bare Pnma-NiSi(010) (shortest cell edge along b), C atom (bonded to 3 H and N; one of 6 alike) of intact adsorbed SiH(NMe2)3, coverage 0.89 per nm² by r2SCAN+rVV10 (remark: the thin slab distorts; the surface is metastable, as it has a lower form; at best metastable, as a reacted form is lower) → smallest bonded C–H distance 1.09 angstrom, longest C-H bond distance 1.10 angstrom, bond length d(C-N) 1.45 angstrom, height relative to the topmost heavy atom of the surface before adsorption 4.9 angstrom
hydroxylated (-111) face of monoclinic-phase HfO2 bearing 2.3 terminal and 2.3 bridging OH groups per square nanometer, C atom (in C4H10Al; bonded to 3 H and C; one of 2 alike) of the adsorbed product of the step O-H* + AlEt3 → O-AlEt2* + C2H6, coverage 0.76 per nm² by r2SCAN+rVV10 (remark: the product may have lower forms) → smallest bonded C–H distance 1.09 angstrom, longest C-H bond distance 1.10 angstrom, bond distance R(C–C) 1.54 angstrom, height relative to the topmost heavy atom of the surface before adsorption 2.0 angstrom
SiO2 (amorphous, dried, strained and exposed Si, free OH: 1.4/nm²), C atom (in C3H8N; bonded to 3 H and N; one of 2 alike) of reacted Hf(NEtMe)4 (split into C6H16HfN2 (on O and Si) and 2 × C3H8N (on Si)), coverage 0.69 per nm² by r2SCAN+rVV10 (remark: one small patch, and a learned potential made the glass; the surface is metastable, as it has a lower form; other products may be lower) → smallest bonded C–H distance 1.09 angstrom, longest C-H bond distance 1.10 angstrom, bond length d(C-N) 1.45 angstrom, height relative to the topmost heavy atom of the surface before adsorption -0.7 angstrom
Ru(0001), with a quarter layer of O in hcp hollows (2×2), C atom (in C2H6NSi; bonded to 3 H and N; one of 2 alike) of reacted SiH3(NMe2) (split into C2H7NSi (on Ru) and 2 × H (on Ru)), coverage 0.99 per nm² by r2SCAN+rVV10 (remark: other products may be lower) → smallest bonded C–H distance 1.09 angstrom, longest C-H bond distance 1.10 angstrom, bond length d(C-N) 1.46 angstrom, height relative to the topmost heavy atom of the surface before adsorption 3.0 angstrom